DFT results

compound  space group  method  remark  top optical phonon [cm⁻¹]
GaInS2Se  Cm  r²SCAN  without LO-TO splitting  327